At the transition-state theory on r2SCAN+rVV10 (no better than guessing on published processes) level, the initial uptake of HfI4 after the inhibitor butanal (100 Pa; a full layer wherever it stays) on pristine Ru(0001) compared to a-SiO2 with a surface OH density of 4.1 per nm² (precursor at 10 Pa) (remark: this method missed its lab check on sticking probabilities; first steps on ideal surfaces, not a film's selectivity; one patch of a glass that a learned potential made; the reference surface relaxed to a lower form; the slab has a lower form; this approach missed its lab check on selectivity; uptake on Ru(0001) is rough) shows a log10[uptake rate on Ru(0001) / uptake rate on SiO2] at 150 °C of -2.5 and a log10[uptake rate on Ru(0001) / uptake rate on SiO2] at 250 °C of -3.0.